r²SCAN+rVV10 predicts that Hf0.5Zr0.5O2 in the polar orthorhombic Pca2_1 structure doped with Ge at 3.12% of cation sites and containing uncompensated O vacancies at 1.56% of O sites (zero stress, single Zr16Hf15GeO63 SQS, single domain, axis 1 ∥ long axis, axis 3 ∥ P (fluorite reference)) (remark: not checked against measurements) has a 33 component of the piezoelectric strain tensor d of -2.8 pm/V, a 31 component of the piezoelectric strain tensor d of -2.6 pm/V, a 32 component of the piezoelectric strain tensor d of -2.8 pm/V, a 15 component of the piezoelectric strain tensor d of -4.9 pm/V, a 24 component of the piezoelectric strain tensor d of 7.5 pm/V and a clamped-film piezoelectric coefficient d33,f along c of -4.47 pm/V.

r²SCAN+rVV10 predicts that wurtzite Al0.75Sc0.25N co-doped with Mg (4.17% of cation sites) and Si (4.17% of cation sites) (fully relaxed, single Al32Sc12Si2Mg2N48 SQS, single domain) (remark: this method missed its lab check) has a 33 component of the piezoelectric strain tensor d of 15.1 pm/V, a 31 component of the piezoelectric strain tensor d of -5.6 pm/V, a 15 component of the piezoelectric strain tensor d of -2.7 pm/V and a clamped-film piezoelectric coefficient d33,f along c of 9.26 pm/V.

r²SCAN+rVV10 predicts that vacancy-compensated Sm-doped Pca2₁ HfO2, Sm on 12.5% of cation sites and vacancies on 3.12% of O sites (zero stress, single Hf28Sm4O62 SQS, single domain, axis 1 ∥ long axis, axis 3 ∥ P (fluorite reference)) (remark: not checked against measurements) has a 33 component of the piezoelectric strain tensor d of -1.6 pm/V, a 31 component of the piezoelectric strain tensor d of 1.6 pm/V, a 32 component of the piezoelectric strain tensor d of -3.0 pm/V, a 15 component of the piezoelectric strain tensor d of 4.0 pm/V, a 24 component of the piezoelectric strain tensor d of 8.2 pm/V and a clamped-film piezoelectric coefficient d33,f along c of -2.17 pm/V.

DFT (LDA) gives vacancy-compensated Sm-doped Pca2₁ Hf0.5Zr0.5O2, Sm on 6.25% of cation sites and vacancies on 1.56% of O sites (zero stress, single Hf15Zr15Sm2O63 SQS, single domain, axis 1 ∥ long axis, axis 3 ∥ P (fluorite reference)) (remark: not checked against measurements) a 33 component of the piezoelectric strain tensor d of -3.5 pm/V, a 31 component of the piezoelectric strain tensor d of -0.3 pm/V, a 32 component of the piezoelectric strain tensor d of -2.8 pm/V, a 15 component of the piezoelectric strain tensor d of -1.5 pm/V, a 24 component of the piezoelectric strain tensor d of 8.5 pm/V and a clamped-film piezoelectric coefficient d33,f along c of -4.62 pm/V.

DFT-PBEsol predicts that polar orthorhombic (Pca21) Hf0.5Zr0.5O2 with Sc on 6.25% of the cation sites and Ta on 6.25% of the cation sites (stress-free, one quasi-random Hf14Zr14Sc2Ta2O64 cell, single domain, axis 1 the long one and 3 along the polarization as counted from fluorite) (remark: not checked against measurements) has a 33 component of the piezoelectric strain tensor d of -2.1 pm/V, a 31 component of the piezoelectric strain tensor d of -3.0 pm/V, a 32 component of the piezoelectric strain tensor d of -2.3 pm/V, a 15 component of the piezoelectric strain tensor d of -3.2 pm/V, a 24 component of the piezoelectric strain tensor d of 8.5 pm/V and a clamped-film piezoelectric coefficient d33,f along c of -3.81 pm/V.

hybrid DFT (HSE06) gives wurtzite-structure ZnO with 8.33% cation-site occupancy by lanthanum and 4.17% charge-compensating metal-site vacancies (fully relaxed, single Zn42La4O48 SQS, single domain) (remark: the same calculation in r2SCAN+rVV10 missed its lab check) a 33 component of the piezoelectric strain tensor d of 9.4 pm/V, a 31 component of the piezoelectric strain tensor d of -4.4 pm/V, a 15 component of the piezoelectric strain tensor d of -6.0 pm/V and a clamped-film piezoelectric coefficient d33,f along c of 5.53 pm/V.

DFT (r2SCAN) predicts that wurtzite GaN with substitutional Mg (8.33% of cations) and substitutional O (8.33% of anions) (fully relaxed, single Ga44Mg4N44O4 SQS, single domain) (remark: the same calculation in r2SCAN+rVV10 missed its lab check) has a 33 component of the piezoelectric strain tensor d of 3.1 pm/V, a 31 component of the piezoelectric strain tensor d of -1.6 pm/V, a 15 component of the piezoelectric strain tensor d of -3.3 pm/V and a clamped-film piezoelectric coefficient d33,f along c of 2.25 pm/V.

DFT (LDA) gives As-doped wurtzite Al0.75Sc0.25N (4.17% anion substitution) (fully relaxed, single Al36Sc12N46As2 SQS, single domain) (remark: the same calculation in r2SCAN+rVV10 missed its lab check) a 33 component of the piezoelectric strain tensor d of 13.8 pm/V, a 31 component of the piezoelectric strain tensor d of -5.2 pm/V, a 15 component of the piezoelectric strain tensor d of -3.0 pm/V and a clamped-film piezoelectric coefficient d33,f along c of 8.73 pm/V.

hybrid DFT (HSE06) gives wurtzite GaN with Be on 25% of the cation sites and Sn on 25% of the cation sites (stress-free, one quasi-random Ga24Be12Sn12N48 cell, single domain) (remark: the same calculation in r2SCAN+rVV10 missed its lab check) a 33 component of the piezoelectric strain tensor d of 4.3 pm/V, a 31 component of the piezoelectric strain tensor d of -2.0 pm/V, a 15 component of the piezoelectric strain tensor d of -2.3 pm/V and a clamped-film piezoelectric coefficient d33,f along c of 3.19 pm/V.

hybrid DFT (HSE06) gives wurtzite-type Al0.67Sc0.33N with indium substituted on 8.33% of the cation sites (fully relaxed, single Al28Sc16In4N48 SQS, single domain) (remark: the same calculation in r2SCAN+rVV10 missed its lab check) a 33 component of the piezoelectric strain tensor d of 20.1 pm/V, a 31 component of the piezoelectric strain tensor d of -7.4 pm/V, a 15 component of the piezoelectric strain tensor d of -2.7 pm/V and a clamped-film piezoelectric coefficient d33,f along c of 11.01 pm/V.

DFT (r2SCAN) predicts that Y–Si co-doped polar o-phase HfO2 (Pca2_1) with Y on 6.25% and Si on 3.12% of cation sites, compensated by vacancies on 1.56% of O sites (zero stress, single Hf29Y2SiO63 SQS, single domain, axis 1 ∥ long axis, axis 3 ∥ P (fluorite reference)) (remark: not checked against measurements) has a 33 component of the piezoelectric strain tensor d of -0.9 pm/V, a 31 component of the piezoelectric strain tensor d of -2.4 pm/V, a 32 component of the piezoelectric strain tensor d of -1.5 pm/V, a 15 component of the piezoelectric strain tensor d of -0.5 pm/V, a 24 component of the piezoelectric strain tensor d of 8.5 pm/V and a clamped-film piezoelectric coefficient d33,f along c of -2.04 pm/V.

DFT-PBEsol predicts that wurtzite Al0.67Sc0.33N with Be on 6.25% of the cation sites and compensating vacancies on 2.08% of the N sites (stress-free, one quasi-random Al29Sc16Be3N47 cell, single domain) (remark: the same calculation in r2SCAN+rVV10 missed its lab check) has a 33 component of the piezoelectric strain tensor d of 30.4 pm/V, a 31 component of the piezoelectric strain tensor d of -10.7 pm/V, a 15 component of the piezoelectric strain tensor d of -2.8 pm/V and a clamped-film piezoelectric coefficient d33,f along c of 15.76 pm/V.

DFT (LDA) gives wurtzite AlN with B on 2.08% of the cation sites (stress-free, one quasi-random Al47BN48 cell, single domain) (remark: the same calculation in r2SCAN+rVV10 missed its lab check) a 33 component of the piezoelectric strain tensor d of 5.8 pm/V, a 31 component of the piezoelectric strain tensor d of -2.4 pm/V, a 15 component of the piezoelectric strain tensor d of -3.0 pm/V and a clamped-film piezoelectric coefficient d33,f along c of 4.37 pm/V.

hybrid DFT (HSE06) gives polar o-phase ZrO2 (Pca2_1) doped with Sc on 6.25% of cation sites, with 1.56% of the O sites vacant for charge compensation and a further 3.12% vacant uncompensated (zero stress, single Zr30Sc2O61 SQS, single domain, axis 1 ∥ long axis, axis 3 ∥ P (fluorite reference)) (remark: not checked against measurements) a 33 component of the piezoelectric strain tensor d of -2.5 pm/V, a 31 component of the piezoelectric strain tensor d of -3.0 pm/V, a 32 component of the piezoelectric strain tensor d of -2.0 pm/V, a 15 component of the piezoelectric strain tensor d of -3.1 pm/V, a 24 component of the piezoelectric strain tensor d of 7.8 pm/V and a clamped-film piezoelectric coefficient d33,f along c of -4.00 pm/V.

DFT (LDA) predicts that wurtzite Al0.75Sc0.25N co-doped with Mg (8.33% of cation sites) and Zr (8.33% of cation sites) (fully relaxed, single Al28Sc12Zr4Mg4N48 SQS, single domain) (remark: the same calculation in r2SCAN+rVV10 missed its lab check) has a 33 component of the piezoelectric strain tensor d of 51.2 pm/V, a 31 component of the piezoelectric strain tensor d of -17.9 pm/V, a 15 component of the piezoelectric strain tensor d of -2.7 pm/V and a clamped-film piezoelectric coefficient d33,f along c of 19.97 pm/V.

DFT (LDA) predicts that P-doped wurtzite AlN (8.33% anion substitution) (relaxed lattice, Al48P4N44 simulation cell, single ferroelectric domain) (remark: the same calculation in r2SCAN+rVV10 missed its lab check) has a 33 component of the piezoelectric strain tensor d of 6.1 pm/V, a 31 component of the piezoelectric strain tensor d of -2.4 pm/V, a 15 component of the piezoelectric strain tensor d of -3.2 pm/V and a clamped-film piezoelectric coefficient d33,f along c of 4.76 pm/V.

DFT-PBEsol predicts that wurtzite AlN co-doped with Mg (8.33% of cation sites) and V (4.17% of cation sites) (fully relaxed, single Al42Mg4V2N48 SQS, single domain) (remark: the same calculation in r2SCAN+rVV10 missed its lab check) has a 33 component of the piezoelectric strain tensor d of 7.4 pm/V, a 31 component of the piezoelectric strain tensor d of -3.0 pm/V, a 15 component of the piezoelectric strain tensor d of -3.0 pm/V and a clamped-film piezoelectric coefficient d33,f along c of 5.30 pm/V.

DFT-PBEsol predicts that wurtzite BeO with Zn on 8.33% of the cation sites (stress-free, one quasi-random Be44Zn4O48 cell, single domain) (remark: not checked against measurements) has a 33 component of the piezoelectric strain tensor d of 1.4 pm/V, a 31 component of the piezoelectric strain tensor d of -0.8 pm/V, a 15 component of the piezoelectric strain tensor d of -1.0 pm/V and a clamped-film piezoelectric coefficient d33,f along c of 1.09 pm/V.

DFT-PBEsol predicts that wurtzite AlN co-doped with Li (8.33% of cation sites) and P (8.33% of cation sites) (fully relaxed, single Al40Li4P4N48 SQS, single domain) (remark: the same calculation in r2SCAN+rVV10 missed its lab check) has a 33 component of the piezoelectric strain tensor d of 7.4 pm/V, a 31 component of the piezoelectric strain tensor d of -2.9 pm/V, a 15 component of the piezoelectric strain tensor d of -3.1 pm/V and a clamped-film piezoelectric coefficient d33,f along c of 5.24 pm/V.

DFT (r2SCAN) predicts that polar orthorhombic (Pca21) ZrO2 with Ta on 12.5% of the cation sites and compensating vacancies on 3.12% of the cation sites (stress-free, one quasi-random Zr27Ta4O64 cell, single domain, axis 1 the long one and 3 along the polarization as counted from fluorite) (remark: not checked against measurements) has a 33 component of the piezoelectric strain tensor d of -3.3 pm/V, a 31 component of the piezoelectric strain tensor d of -5.5 pm/V, a 32 component of the piezoelectric strain tensor d of -2.8 pm/V, a 15 component of the piezoelectric strain tensor d of -3.9 pm/V, a 24 component of the piezoelectric strain tensor d of 11.8 pm/V and a clamped-film piezoelectric coefficient d33,f along c of -5.59 pm/V.

DFT-PBEsol gives Gd/Ta co-substituted Pca2₁ Hf0.5Zr0.5O2 (Gd on 3.12% of cation sites, Ta on 3.12% of cation sites) (zero stress, single Hf15Zr15GdTaO64 SQS, single domain, axis 1 ∥ long axis, axis 3 ∥ P (fluorite reference)) (remark: not checked against measurements) a 33 component of the piezoelectric strain tensor d of -2.4 pm/V, a 31 component of the piezoelectric strain tensor d of -2.9 pm/V, a 32 component of the piezoelectric strain tensor d of -2.3 pm/V, a 15 component of the piezoelectric strain tensor d of -2.9 pm/V, a 24 component of the piezoelectric strain tensor d of 8.7 pm/V and a clamped-film piezoelectric coefficient d33,f along c of -4.06 pm/V.

DFT (LDA) predicts that polar orthorhombic (Pca21) Hf0.5Zr0.5O2 with Se on 3.12% of the anion sites (zero stress, single Hf16Zr16O62Se2 SQS, single domain, axis 1 ∥ long axis, axis 3 ∥ P (fluorite reference)) (remark: not checked against measurements) has a 33 component of the piezoelectric strain tensor d of -4.4 pm/V, a 31 component of the piezoelectric strain tensor d of 1.8 pm/V, a 32 component of the piezoelectric strain tensor d of -5.2 pm/V, a 15 component of the piezoelectric strain tensor d of -2.2 pm/V, a 24 component of the piezoelectric strain tensor d of 10.1 pm/V and a clamped-film piezoelectric coefficient d33,f along c of -5.71 pm/V.

r²SCAN+rVV10 gives wurtzite Al0.67Sc0.33N with Ge on 12.5% of the cation sites and compensating vacancies on 4.17% of the cation sites (stress-free, one quasi-random Al24Sc16Ge6N48 cell, single domain) (remark: this method missed its lab check) a 33 component of the piezoelectric strain tensor d of 16.9 pm/V, a 31 component of the piezoelectric strain tensor d of -5.7 pm/V, a 15 component of the piezoelectric strain tensor d of -2.8 pm/V and a clamped-film piezoelectric coefficient d33,f along c of 10.88 pm/V.

hybrid DFT (HSE06) gives wurtzite GaN co-doped with Zn (4.17% of cation sites) and Ti (4.17% of cation sites) (fully relaxed, single Ga44Zn2Ti2N48 SQS, single domain) (remark: the same calculation in r2SCAN+rVV10 missed its lab check) a 33 component of the piezoelectric strain tensor d of 2.8 pm/V, a 31 component of the piezoelectric strain tensor d of -1.4 pm/V, a 15 component of the piezoelectric strain tensor d of -2.8 pm/V and a clamped-film piezoelectric coefficient d33,f along c of 2.06 pm/V.